First-principles data

1. monoclinic HfO₂, Tc-on-Hf substitution, charge +2, spin 1/2, about C1 symmetry, nucleus: Hf with 7 O at 2.02 to 2.27 Å, 3.32 Å from the atom with the most spin: PBEsol on HSE06 geometries (remark: hardly checked against measurements for such a metal; the isotropic part lacks core polarization) isotropic ¹⁷⁷Hf hyperfine coupling a 9.08 MHz, axial ¹⁷⁷Hf hyperfine coupling b (A∥ = a + 2b) 0.84 MHz